According to ωB97M-V//ωB97X-D3(BJ), the gas-phase dissociation NiH(iPr-amd)⁻ → NiH⁻ + iPr-amd (iPr-amd: N,N'-diisopropylacetamidinato) (remark: not checked against measurements; a ground state's spin is unsure) has a ΔE of dissociation at 0 K of 3.71 eV. According to r2SCAN+rVV10, the reaction Zn-O + NH3 → Zn-NH2 + H-O of one molecule with one Zn-O bond in ZnSnO3 in non-crystalline form (one representative 2.09 Å bond, the attacked zinc having 4 O neighbours and the leaving O having 2 Sn and 1 Zn neighbours at 95° and 140° from the bond, in the reacted configuration) (remark: a learned potential made the glass; other bonds change too) has a Bader charge on Zn at the site of attack of 1.27 e, a Bader charge on the leaving O atom of -1.32 e, an atoms-in-molecules (AIM) net charge of the molecule's nitrogen of -1.38 e and a Bader charge on the transferred H atom of 0.64 e. According to r2SCAN meta-GGA, the H interstitial paired with a Mo-for-W substitution in 2H-S2W (2H polytype, at the measured lattice, charge +1, atom: W with 1 H at 1.85 Å and 6 S at 2.39 to 2.44 Å, 1.9 Å from the defect) has a W Bader charge q (ground state) of 1.44 e and a Δq_Bader(W) relative to the pristine bulk of 0.08 e. According to ωB97X-D3(BJ), the product complex of the gas-phase abstraction WCl6 + GeH3 → WCl5 + GeH3Cl (doublet) has a ΔS with respect to the free reactants at 298 K and 1 bar of -124.5 J/(mol K), a total Hirshfeld charge of the reactant 1 fragment of -0.25 e and a spin density summed over the first reactant's atoms of 0.99. At the r2SCAN+rVV10 level, a single Na adatom on Rh(110) (remark: this method missed its lab check on metal adatoms; the slab's magnetism may be an artefact) shows an adsorption energy referenced to the isolated gas-phase atom (negative if bound) of -2.506 eV. According to r2SCAN+rVV10, a free-standing (101) slab of tetragonal (P42/nmc) ZrO2 with 5 cation layers (top and bottom surfaces each with 4 O swapped for as many NH per 45 Å², Miller indices of the 3.6 × 3.6 × 5.2 Å cell) (remark: not checked against measurements) has a mean N–cation separation for N bonded to 4 cations in the interior of the film of 2.19 Å and a film-interior average Bader charge of nitrogen bonded to 4 cations of -1.67 e. At the HSE06 hybrid DFT level, O_i at the a-SiO2/a-InGaZnO4 interface (model no. 2) (in InGaZnO4 (amorphous), d = 4.0 Å from interface 2, bonded neighbours 2 In + 1 Zn and 2 In + 1 Zn in charge states +2 and -2, respectively) (remark: one site in one model; the glass itself may hold the carrier; the defect moves or rebonds away from this site; this method missed its lab check) shows a (+2/+1) charge transition level above the VBM of amorphous InGaZnO4 of 0.43 eV, an EC − Et (+2/+1, a-InGaZnO4) of 2.19 eV, a (+2/+1) charge transition level above the VBM of amorphous SiO2 of 1.16 eV and an EC − Et (+2/+1, a-SiO2) of 6.31 eV. According to r2SCAN+rVV10 on rev-vdW-DF2 geometries, an ordered monolayer of the alkyne C14H26 (R-C≡CH → RCC* + ½ H2, R = dodecyl) on Ni(111) (clean surface) (3.85 molecules per square nanometre, with 1 in the computational cell) (remark: not checked against measurements; uncertain by about 0.2 μB) has a change in spin moment of the ferromagnetic slab upon adsorption of -1.1 μB per molecule.